Computed values

r2SCAN run on Zr_Al at the Σ5 (310)[001] STGB of CsCl-type NiAl, substituting on the most compressed Al site, one solute atom per 0.78 nm² (remark: not checked against measurements) finished: segregation energy from a substitutional site in bulk NiAl (negative if bound) = -0.22 eV